Relaxed structures from a DFT study of the gas-phase silylation MoOF4 + SiH2Cl2 → MoO(SiHCl2)F3 + HF

They can include metastable forms and fragments. Learned potentials proposed many of the starting structures.

A free molecule (2 Cl, 3 F, 1 H, 1 Mo, 1 O and 1 Si atoms, singlet), relaxed in ωB97X-D3(BJ):
9
pbc="F F F"
Mo 0.811 0.826 0.429
Cl -2.101 -0.047 -1.891
Si -0.729 -0.871 -0.647
H -0.022 -1.959 -1.343
Cl -1.617 -1.578 1.049
F 1.139 1.165 2.219
F -0.788 1.742 0.448
F 1.689 -0.808 0.555
O 1.618 1.529 -0.82

The products' complex (2 Cl, 4 F, 2 H, 1 Mo, 1 O and 1 Si atoms, singlet), relaxed in ωB97X-D3(BJ):
11
pbc="F F F"
Mo 0.916 0.888 0.219
F -0.468 1.953 -0.345
F 1.294 1.8 1.789
F 1.521 -0.717 0.939
F -0.874 0.373 1.869
O 1.988 1.07 -1.01
Cl -1.385 -0.178 -2.654
Si -0.374 -0.932 -1.059
H 0.516 -2.016 -1.514
H -1.364 -0.388 1.581
Cl -1.77 -1.854 0.184
